DFT results

crystal	space group	method	mixing enthalpy with respect to Pm$\bar{3}$m BaZrO$_3$ and Pm$\bar{3}$m BaPbO$_3$ [meV atom⁻¹]
PbZrBa$_2$O$_6$	#123	DFT-LDA	-14.37